DFT results

orthorhombic RuBi in Pnma
functional: DFT (r2SCAN)
density: 12.51 g/cm³
mean distance to the nearest neighbour: 2.706 Å
lattice constant a: 5.911 Å
lattice constant b: 4.058 Å
lattice constant c: 6.862 Å
mean distance from Bi to its 6 nearest neighbours: 2.764 Å

orthorhombic Ca₄Pt₄ZnCd in Pmmm, 1 + 1 superlattice
functional: DFT (r2SCAN)
density: 8.589 g/cm³
mean distance to the nearest neighbour: 2.787 Å
lattice constant a: 4.341 Å
lattice constant b: 5.781 Å
lattice constant c: 8.616 Å
mean distance from Zn to its 4 nearest neighbours: 2.637 Å

triclinic Cd₃Hg₃S₄Se₂ in P1, 1 + 1 superlattice
functional: DFT (r2SCAN)
density: 6.300 g/cm³
mean distance to the nearest neighbour: 2.573 Å
lattice constant a: 7.325 Å
lattice constant b: 7.347 Å
lattice constant c: 7.349 Å
mean distance from Hg to its 4 nearest neighbours: 2.605 Å

tetragonal Rh₈CuNi in P4/mmm, 1 + 1 superlattice
functional: DFT (r2SCAN)
density: 11.82 g/cm³
mean distance to the nearest neighbour: 2.624 Å
lattice constant a: 2.688 Å
lattice constant c: 18.38 Å
mean distance from Ni to its 12 nearest neighbours: 2.601 Å
mean distance from Cu to its 12 nearest neighbours: 2.645 Å

monoclinic MgCdC₃ in P2/m, 1 + 1 superlattice
functional: DFT (r2SCAN)
density: 4.720 g/cm³
mean distance to the nearest neighbour: 1.728 Å
lattice constant a: 5.187 Å
lattice constant b: 4.705 Å
lattice constant c: 5.240 Å
β of the conventional cell: 108.1 °

hexagonal TiNb in P6̄m2, 3 + 3 superlattice
functional: DFT (r2SCAN)
density: 6.535 g/cm³
mean distance to the nearest neighbour: 2.885 Å
lattice constant a: 2.902 Å
lattice constant c: 14.72 Å
mean distance from Ti to its 12 nearest neighbours: 2.903 Å
mean distance from Nb to its 12 nearest neighbours: 2.969 Å

orthorhombic MnFe₃Co₃Pt in Pmm2, 1 + 1 superlattice
functional: DFT-PBEsol
density: 10.63 g/cm³
mean distance to the nearest neighbour: 2.407 Å
lattice constant a: 2.799 Å
lattice constant b: 4.080 Å
lattice constant c: 8.132 Å
mean distance from Fe to its 8 nearest neighbours: 2.457 Å

monoclinic FeCoNiPt in Pm, 2 + 2 superlattice
functional: DFT-PBEsol
density: 12.84 g/cm³
mean distance to the nearest neighbour: 2.468 Å
lattice constant a: 7.178 Å
lattice constant b: 3.642 Å
lattice constant c: 7.290 Å
β of the conventional cell: 90.03 °

trigonal Li₂TaNbO₄ in P3̄m1, 2 + 2 superlattice
functional: DFT (r2SCAN)
density: 7.686 g/cm³
mean distance to the nearest neighbour: 2.114 Å
lattice constant a: 2.898 Å
lattice constant c: 20.89 Å
mean distance from Nb to its 6 nearest neighbours: 2.134 Å
mean distance from Ta to its 6 nearest neighbours: 2.142 Å

trigonal HfVSe₂S₂ in P3m1, 4 + 4 superlattice
functional: rVV10
density: 5.720 g/cm³
mean distance to the nearest neighbour: 2.554 Å
lattice constant a: 3.576 Å
lattice constant c: 23.67 Å
mean distance from Se to its 3 nearest neighbours: 2.609 Å
mean distance from S to its 3 nearest neighbours: 2.501 Å

orthorhombic Ag₂PbSe₃ in Cmc2₁
functional: DFT-PBEsol
density: 6.539 g/cm³
mean distance to the nearest neighbour: 2.595 Å
lattice constant a: 12.91 Å
lattice constant b: 7.371 Å
lattice constant c: 7.041 Å
mean distance from Se to its 4 nearest neighbours: 2.629 Å

tetragonal Fe₂CoPdNi₄ in P4/mmm, 1 + 1 superlattice
functional: DFT-PBEsol
density: 9.488 g/cm³
mean distance to the nearest neighbour: 2.475 Å
lattice constant a: 5.023 Å
lattice constant c: 3.551 Å
mean distance from Pd to its 12 nearest neighbours: 2.533 Å
mean distance from Co to its 12 nearest neighbours: 2.490 Å

tetragonal TaNbCo₆ in P4/mmm, 1 + 1 superlattice
functional: DFT (r2SCAN)
density: 11.15 g/cm³
mean distance to the nearest neighbour: 2.546 Å
lattice constant a: 3.601 Å
lattice constant c: 7.203 Å
mean distance from Ta to its 12 nearest neighbours: 2.547 Å
mean distance from Nb to its 12 nearest neighbours: 2.546 Å

trigonal VCrN in P31m, 1 + 1 superlattice
functional: DFT (r2SCAN)
density: 6.540 g/cm³
mean distance to the nearest neighbour: 1.931 Å
lattice constant a: 4.819 Å
lattice constant c: 4.430 Å
mean distance from Cr to its 3 nearest neighbours: 1.922 Å
mean distance from V to its 3 nearest neighbours: 1.981 Å

rhombohedral Ba₃PtAu₈ in R3̄m
functional: DFT (r2SCAN)
density: 13.18 g/cm³
mean distance to the nearest neighbour: 2.989 Å
lattice constant a: 5.750 Å
lattice constant c: 28.82 Å
mean distance from Au to its 6 nearest neighbours: 2.889 Å

trigonal Ca₂MgBeSb₂H₂ in P3m1, 2 + 2 superlattice
functional: hybrid DFT (HSE06)
density: 3.756 g/cm³
mean distance to the nearest neighbour: 2.115 Å
lattice constant a: 4.328 Å
lattice constant c: 19.57 Å
mean distance from Be to its nearest neighbour: 1.439 Å
mean distance from Mg to its nearest neighbour: 1.879 Å

rhombohedral Hf₄Ga₂BC in R3m, 2 + 2 superlattice
functional: DFT (r2SCAN)
density: 10.79 g/cm³
mean distance to the nearest neighbour: 2.460 Å
lattice constant a: 3.312 Å
lattice constant c: 85.13 Å
mean distance from C to its 6 nearest neighbours: 2.279 Å
mean distance from B to its 6 nearest neighbours: 2.315 Å

orthorhombic BaSrZn₄Bi₄ in Pmmn, 2 + 2 superlattice
functional: DFT (r2SCAN)
density: 7.878 g/cm³
mean distance to the nearest neighbour: 2.870 Å
lattice constant a: 4.972 Å
lattice constant b: 10.91 Å
lattice constant c: 10.27 Å
mean distance from Ba to its 16 nearest neighbours: 3.754 Å

ZrSeS in R3m, 4 + 4 superlattice
functional: r²SCAN+rVV10
density: 4.563 g/cm³
mean distance to the nearest neighbour: 2.619 Å
lattice constant a: 3.735 Å
lattice constant c: 73.13 Å
mean distance from S to its 3 nearest neighbours: 2.571 Å
mean distance from Se to its 3 nearest neighbours: 2.689 Å

tetragonal Sn₃Te in P4/mmm
functional: DFT-PBEsol
density: 6.888 g/cm³
mean distance to the nearest neighbour: 3.065 Å
lattice constant a: 4.335 Å
lattice constant c: 6.207 Å
mean distance from Te to its 6 nearest neighbours: 3.078 Å

MgMnSe2 in P4/nmm, 4 + 4 superlattice
functional: DFT (r2SCAN)
remark: not the ground state
density: 4.816 g/cm³
mean distance to the nearest neighbour: 2.731 Å
lattice constant a: 3.867 Å
lattice constant c: 21.88 Å
mean distance from Mg to its 6 nearest neighbours: 2.735 Å
mean distance from Mn to its 6 nearest neighbours: 2.733 Å

CsRbMgCdSb2 in Pmm2, 1 + 1 superlattice
functional: DFT (r2SCAN)
density: 4.635 g/cm³
mean distance to the nearest neighbour: 3.224 Å
lattice constant a: 4.910 Å
lattice constant b: 4.913 Å
lattice constant c: 8.890 Å
mean distance from Mg to its 4 nearest neighbours: 2.961 Å

orthorhombic BaAuGa in Pnma
functional: DFT (r2SCAN)
density: 8.619 g/cm³
mean distance to the nearest neighbour: 2.890 Å
lattice constant a: 7.885 Å
lattice constant b: 5.044 Å
lattice constant c: 7.829 Å
mean distance from Ga to its 4 nearest neighbours: 2.827 Å

Zn2HfSnO6 in R3, 2 + 2 superlattice
functional: hybrid DFT (HSE06)
density: 7.638 g/cm³
mean distance to the nearest neighbour: 2.010 Å
lattice constant a: 5.275 Å
lattice constant c: 28.37 Å
mean distance from Sn to its 6 nearest neighbours: 2.067 Å
mean distance from Hf to its 6 nearest neighbours: 2.079 Å

monoclinic In₄HgSeS₂ in P2/m
functional: DFT (r2SCAN)
density: 6.842 g/cm³
mean distance to the nearest neighbour: 2.858 Å
lattice constant a: 6.996 Å
lattice constant b: 4.011 Å
lattice constant c: 7.338 Å
β of the conventional cell: 108.9 °

CoAgCu4 in C2/m, 2 + 2 superlattice
functional: DFT-PBEsol
density: 9.575 g/cm³
mean distance to the nearest neighbour: 2.466 Å
lattice constant a: 4.444 Å
lattice constant b: 7.755 Å
lattice constant c: 8.475 Å
β of the conventional cell: 90.21 °

tetragonal Cr₄Mn₆AlIn in P4/mmm, 1 + 1 superlattice
functional: DFT (r2SCAN)
density: 7.996 g/cm³
mean distance to the nearest neighbour: 2.417 Å
lattice constant a: 2.823 Å
lattice constant c: 17.71 Å
mean distance from Al to its 14 nearest neighbours: 2.656 Å
mean distance from In to its 14 nearest neighbours: 2.859 Å

Ca2SiGeO6 in Fm-3m, 1 + 1 superlattice
functional: hybrid DFT (HSE06)
density: 4.736 g/cm³
mean distance to the nearest neighbour: 1.949 Å
lattice constant a: 7.295 Å
mean distance from Si to its 6 nearest neighbours: 1.780 Å
mean distance from Ge to its 6 nearest neighbours: 1.868 Å

orthorhombic Ta₃FeNi in Cmmm, 1 + 1 superlattice
functional: DFT-PBEsol
density: 14.69 g/cm³
mean distance to the nearest neighbour: 2.629 Å
lattice constant a: 4.415 Å
lattice constant b: 15.13 Å
lattice constant c: 4.451 Å
mean distance from Ni to its 9 nearest neighbours: 2.599 Å

orthorhombic Co₂Ni₂SnSi in Pmc2₁, 1 + 1 superlattice
functional: DFT-PBEsol
density: 8.861 g/cm³
mean distance to the nearest neighbour: 2.351 Å
lattice constant a: 3.789 Å
lattice constant b: 7.386 Å
lattice constant c: 5.117 Å
mean distance from Si to its 10 nearest neighbours: 2.450 Å

YIrAs in I41md
functional: DFT (r2SCAN)
density: 9.802 g/cm³
mean distance to the nearest neighbour: 2.634 Å
lattice constant a: 3.994 Å
lattice constant c: 15.12 Å
mean distance from Y to its 12 nearest neighbours: 3.134 Å

rhombohedral Pt₃Cu₂ in R3̄m
functional: DFT (r2SCAN)
density: 16.92 g/cm³
mean distance to the nearest neighbour: 2.591 Å
lattice constant a: 2.716 Å
lattice constant c: 32.82 Å
mean distance from Pt to its 12 nearest neighbours: 2.750 Å